Task: estimate the r2SCAN+rVV10 result for a top Ga atom (originally bonded to 5 F) carrying 3 OiPr (the surface has 3 F fewer) on fivefold site of GaF3(01-12) (2.01 nm² cell) (remark: a state is an ion pair, not a neutral adsorbed molecule; a state may be metastable).
Answer: atomic charge of Ga from Bader analysis 2.02 e, overall QTAIM (Bader) charge of the ligands -1.64 e, Ga atom outward displacement 2.41 Å and number of bonds still linking the Ga atom to the surface 0